Computed values

At the r²SCAN level, tetragonal YFe2Si2B (#123) shows a slope of ln(magnetic moment) vs. ln(volume) of 1.52 and a bulk modulus (K) of 147 GPa. According to r2SCAN+U shifted to the HSE06 gap, triclinic KNi(SeO4)2 (#2) has a refractive index at 589 nm at 36° to the c axis of 1.89, a n (λ = 589 nm, E at 26° to b) of 2.16 and a real part of the refractive index at 589 nm with the electric field 52° off the a axis of 2.39.